At the r2SCAN meta-GGA level, PbRuS4 (space group Cmmm) shows a magnetization M of 0.00 μ_B/atom.

At the DFT-LDA level, SnReSe4 (tin rhenium selenide) (space group P3m1) (at 0.5 gigapascals) shows a magnetization M of 0.13 μ_B/atom.

According to DFT-LDA, Hf2NbCr2N5 (hafnium niobium chromium nitride) (space group R3m) (ε_biax = -1% in the (0001) plane) (remark: doubtful) has a magnetization M of 0.37 μ_B/atom.

According to DFT (PBE), FePt2Ni2 intermetallic (space group Imm2) has a magnetization M of 0.99 μ_B/atom.

According to DFT (PBEsol), tetragonal perovskite PbVO3 has a magnetization M of 0.20 μ_B/atom.

At the r2SCAN meta-GGA level, VS2 (vanadium disulfide) (space group Pa-3) shows a magnetization M of 0.56 μ_B/atom.

At the DFT (PBEsol) level, Sr2NiMoO6 (space group Fm-3m) (-2% biaxial strain in the (001) plane) shows a magnetization M of 0.20 μ_B/atom.

According to DFT (PBEsol), CrFeCuIn intermetallic (space group P4mm) (at 2 gigapascals) (remark: not the ground state) has a magnetization M of 1.22 μ_B/atom.

At the DFT (PBE) level, FeZnSSe (space group Cm) (in the unit cell of MnZnSSe) shows a magnetization M of 0.00 μ_B/atom.

According to DFT (PBEsol), Sb2VFeO6 (space group R3) (remark: not the ground state; doubtful) has a magnetization M of 0.54 μ_B/atom.

At the DFT (PBEsol) level, MnVO2S2 (space group Pm) shows a magnetization M of 0.56 μ_B/atom.

At the r2SCAN meta-GGA level, Cd4MnSe5 (cadmium manganese selenide) (space group R3m) (at 2 gigapascals) shows a magnetization M of 0.50 μ_B/atom.

According to DFT (PBE), La9Mn8Fe2As10 (lanthanum manganese iron arsenide) (space group Immm) has a magnetization M of 0.96 μ_B/atom.

According to DFT-LDA, SnReS2Se2 (space group Cm) has a magnetization M of 0.12 μ_B/atom.

At the DFT (PBEsol) level, B2 HfCo (space group Pm-3m) (in the unit cell of HfRu) shows a magnetization M of 0.43 μ_B/atom.

According to LAK, MnFe2Ni9 intermetallic (space group Cmmm) has a magnetization M of 1.37 μ_B/atom.

According to r2SCAN meta-GGA, BaMnO3 (barium manganite) (space group R3m) (ε_biax = +3% in the (0001) plane) has a magnetization M of 0.20 μ_B/atom.

According to DFT (PBE), CdNiO2 (cadmium nickel oxide) (space group R-3m) ((0001) in-plane biaxial strain of +2.4%, no out-of-plane cell relaxation) has a magnetization M of 0.00 μ_B/atom.

At the PBE+U level, CdMnSeTe (space group R3m) (remark: not the ground state) shows a magnetization M of 1.25 μ_B/atom.

At the r2SCAN meta-GGA level, KNaVF5 (potassium sodium vanadium fluoride) (space group Cmcm) shows a magnetization M of 0.25 μ_B/atom.

In experiments on Co (Fm-3m), the saturation moment per atom is 1.8 μB (fcc). At the DFT (PBEsol) level, fcc cobalt shows a magnetization M of 1.64 μ_B/atom.

At the r2SCAN meta-GGA level, CdI2-type cobalt dioxide shows a magnetization M of 0.33 μ_B/atom.

At the DFT (PBE) level, SrCr2Ga2 intermetallic (space group F222) shows a magnetization M of 0.00 μ_B/atom.

According to DFT (PBE), MnFePtNi9 intermetallic (space group P4mm) has a magnetization M of 0.99 μ_B/atom.